Computed values

1. Zn2CrS4 [Pnnm]: r2SCAN+rVV10 density 4.09 g/cm³, energy above competing phases 116 meV/atom, cohesive energy 3.61 eV/atom
2. CrWF6 [P21/m]: r2SCAN+U density 5.48 g/cm³, energy above competing phases 17 meV/atom
3. Cu3ZrO5 [P-1]: r2SCAN+U density 6.12 g/cm³, energy above competing phases 74 meV/atom
4. BiTi2O6 [P21212]: r2SCAN+rVV10 density 6.45 g/cm³, energy above competing phases 45 meV/atom, cohesive energy 5.89 eV/atom
5. ClF·HF [P21]: rev-vdW-DF2 density 2.12 g/cm³, energy above competing phases 38 meV/atom
6. TmB12C2 [Immm]: r2SCAN meta-GGA density 4.73 g/cm³, energy above competing phases 151 meV/atom, states at Fermi level 0.10 per eV per atom
7. hexagonal FeScO3: r2SCAN+U density 4.44 g/cm³, energy above competing phases 23 meV/atom
8. Sc9B [C2/m]: r2SCAN meta-GGA density 3.04 g/cm³, energy above competing phases 34 meV/atom, cohesive energy 4.35 eV/atom, states at Fermi level 0.73 per eV per atom